Computed values

indium(III) iodide (InI3) (R-3) by r²SCAN+rVV10 -> I EFG Vzz -43.01 10²¹ V/m², EFG asymmetry parameter η at I 0.30, frequency of the upper ¹²⁷I NQR line 211.1 MHz